Simulation summary

formula	space group	case	theory	remark	result
Ca2NI	P63/mmc	neutral I vacancy, 32-atom cell	r2SCAN+D3(BJ)	-	calculated widest gap in the density of states around E$_{F}$ 1.038 eV; calculated HOMO-LUMO gap 0.076 eV
Ti4MnAu3	P4/mmm	Zr substituting for Ti (13-fold site), 25% Zr	DFT-HSE06	-	electronic density of states near the Fermi level (within about 0.4 eV) 0.515 states/eV per atom
RuP3	P-1	-	r2SCAN+D3(BJ)	-	average volume per atom 15.1 Å³/atom
black phosphorus	Cmce	substitutional Cl dopant (Cl$_\text{P}$), sublattice concentration 1/24	r2SCAN+D3(BJ)	-	a-axis length 3.308 angstrom; lattice parameter b 10.77 angstrom; c-axis lattice parameter 4.404 angstrom; average distance from the dopant site to its 3 nearest neighbors 2.619 angstrom; relative change in volume per atom 1.204 %
TiCu$_{3}$LiTe$_{4}$	P$\bar{4}$3m	neutral antisite Li on the Ti sublattice (Li$_\text{Ti}$), 36 atoms/cell	DFT-r2SCAN	-	average outward relaxation of the first-neighbor shell around the defect 0.019 angstrom; displacement d$_{max}$ of the most displaced host atom 0.041 angstrom
Nb$_{2}$BaLi$_{2}$O$_{7}$	I4/mmm	neutral Nb self-interstitial (Nb$_\text{i}$), 24 atoms/cell	WC	doubtful: a label or description may not fit the structure that was computed	calculated widest gap in the density of states around E$_{F}$ 1.720 eV
Sr$_{5}$BaO$_{6}$	C2/m	-	SevenNet-l3i5 (machine-learned potential)	-	Hill shear modulus 49.99 GPa; VRH-averaged elastic modulus E 124.3 GPa; ν$_{VRH}$ 0.243; longitudinal sound velocity v$_{l}$ (polycrystalline) 5.401 km s⁻¹; shear sound speed (polycrystalline) 3.147 km s⁻¹; Debye temperature from elastic wave velocities 393.6 K
AcCN$_{2}$F	P2$_{1}$/m	-	HISS	-	electron effective mass m* 0.81 m0
BiSn$_{2}$Ga$_{2}$	P4/mbm	-	HSE12s	-	electronic density of states near the Fermi level (within about 0.2 eV) 0.445 states/eV per atom
In2Ga3PSb4	Cm	neutral Sb vacancy (next to 3 Ga and 1 In), 30-atom cell	SCAN+rVV10	doubtful: the moment doesn't fit the electron count, so bands are partly filled on this k-mesh	net spin magnetic moment per cell 0.556 μ_B; largest atomic spin magnetic moment 0.069 μ_B
BaMg2	P63/mmc	Ca substituting for Ba, 1 in 12	DFT-r2SCAN	-	energy of substitution 0.07 eV
SnCu$_{2}$BeS$_{4}$	C2	-	DFT-HSE06	-	median optical transition energy 6.130 eV
Nb4Mo5	P-3m1	neutral Mo vacancy (next to 8 Nb), 36-atom cell, Nb-rich	DFT-PBEsol	-	defect formation energy 2.90 eV
LaB$_{8}$	P6/mmm	-	DFT-r2SCAN	-	formation enthalpy 0.51 eV atom⁻¹
InGa4P2As3	I-4m2	-	DD-r2SCANH	-	calculated widest gap in the density of states around E$_{F}$ 1.568 eV; calculated HOMO-LUMO gap 1.568 eV
alpha-copper gallium oxide	-	Mo dopant on a Cu site (Mo$_\text{Cu}$), dopant: Mo, 14.3%	r2SCAN+rVV10	doubtful: the result may have an error that comes from the set-up or the analysis	largest atomic spin magnetic moment 2.389 μ_B